DFT results

cubic NbIrNi4 (F-43m, #216) by HSE06 hybrid DFT -> density of states within about 0.4 eV of the Fermi level 0.649 states/eV per atom
orthorhombic MoO3 (Pnna, #52), neutral fluorine interstitial, 32-atom cell by DD-r2SCANH -> computed gap between filled and empty levels 0.000 eV
FrAgS (Cmcm), neutral Fr interstitial, 24-atom cell, from the pure elements by HSE06 hybrid DFT (remark: doubtful: it includes the strain energy of another functional's geometry) -> defect formation energy 3.03 eV
hexagonal Pt5Ni (P-62m, #189), (10-10) face, 16.3 Å film by HISS -> computed band gap 0.00 eV